First-principles data

1. S replacing O near the interface of amorphous HfO2 on a single MoS2 layer, 5.5 Å deep in the a-HfO2 layer measured from interface 2, bonded to 3 Hf: HSE06+D3(BJ) (remark: one site in one model; one charge is only metastable; not converged with the cell's size; its depth differs with its charge; this method missed its lab check) CTL (+2/+1) referenced to the VBM of single-layer MoS2 2.42 eV, E_C − ε(+2/+1) for monolayer MoS2 -0.30 eV, +2/+1 CTL referenced to the VBM of amorphous HfO2 3.29 eV, CTL (+2/+1) depth below the a-HfO2 CBM 2.26 eV